DFT results

revPBE0 run on LuScSi₂O₇ [C2, no. 5] (remark: doubtful: it includes the strain energy of another functional's geometry) finished: mixing energy relative to Sc₂Si₂O₇ and Lu₂Si₂O₇ in the C2/m structure = 1.489 meV per atom